DFT results

| Crystal | Symmetry | Theory | Result | expt. |
|---|---|---|---|---|
| AgInTeSe | I2_12_12_1 | r²SCAN+rVV10 | theoretical density 5.86 g/cm^3; energy relative to competing phases 11 meV per atom; cohesive energy 3.16 eV per atom | - |
| Zr3AsTe3 | P2_1/m | DFT-PBEsol | theoretical density 6.97 g/cm^3; energy relative to competing phases 30 meV per atom; density of states at the Fermi level 0.47 per eV per atom | - |
| tetragonal perovskite strontium tin oxide | - | DFT (r2SCAN) | theoretical density 6.38 g/cm^3; energy relative to competing phases 7 meV per atom; cohesive energy 5.19 eV per atom | SrSnO3 (orthorhombic, Pnma): density 6.56 g/cm³ (powder, X-ray density) |
| Cd2ZnS3 | Cc | r²SCAN+rVV10 | theoretical density 4.66 g/cm^3; energy relative to competing phases 8 meV per atom; cohesive energy 3.10 eV per atom | - |
| Cr6O11 | P-1 | r²SCAN+U | theoretical density 4.94 g/cm^3; energy relative to competing phases 12 meV per atom; density of states at the Fermi level 0.28 per eV per atom | - |
| NdTh2Pd2Si4 | C2/m | DFT (r2SCAN) | theoretical density 8.17 g/cm^3; energy relative to competing phases 3 meV per atom; density of states at the Fermi level 0.45 per eV per atom | - |
| fresnoite (Ba2TiSi2O8) | - | DFT (r2SCAN) | theoretical density 4.41 g/cm^3; energy relative to competing phases -19 meV per atom; cohesive energy 6.41 eV per atom | density 4.45 g/cm³ (fresnoite, single crystal, synthetic) |
| Sr2Pt7AlAs3 | I-4m2 | DFT-PBEsol | theoretical density 12.56 g/cm^3; energy relative to competing phases 12 meV per atom; density of states at the Fermi level 0.35 per eV per atom | - |
| Zr3Tc2Al | P4/mmm | DFT (r2SCAN) | theoretical density 7.54 g/cm^3; energy relative to competing phases -12 meV per atom; cohesive energy 6.03 eV per atom; density of states at the Fermi level 0.45 per eV per atom | - |
| ordered AuInTe0.5S1.5 | C2 | DFT (r2SCAN) | theoretical density 6.53 g/cm^3; energy relative to competing phases 112 meV per atom; cohesive energy 3.23 eV per atom | - |
| In2O(PO4) | P-1 | DFT (r2SCAN) | theoretical density 5.64 g/cm^3; energy relative to competing phases -16 meV per atom; cohesive energy 4.90 eV per atom | - |
| Ca11Cu4In9 | Cmmm | r²SCAN+rVV10 | theoretical density 4.77 g/cm^3; energy relative to competing phases 40 meV per atom; cohesive energy 3.13 eV per atom; density of states at the Fermi level 0.43 per eV per atom | - |
| Ba8Sr23NiO32 | Pmmm | DFT (r2SCAN) | theoretical density 5.27 g/cm^3; energy relative to competing phases 82 meV per atom; cohesive energy 5.18 eV per atom | - |
| La3Zn2Sn2 | Immm | r²SCAN+rVV10 | theoretical density 6.60 g/cm^3; energy relative to competing phases 8 meV per atom; cohesive energy 4.02 eV per atom; density of states at the Fermi level 0.56 per eV per atom | - |
| La2SnO | P4/nmm | r²SCAN+rVV10 | theoretical density 6.50 g/cm^3; energy relative to competing phases -10 meV per atom; cohesive energy 5.79 eV per atom; density of states at the Fermi level 0.27 per eV per atom | - |
| Co12Pt17 | I-43m | DFT (r2SCAN) | theoretical density 16.78 g/cm^3; energy relative to competing phases 69 meV per atom; cohesive energy 5.36 eV per atom; density of states at the Fermi level 0.71 per eV per atom | - |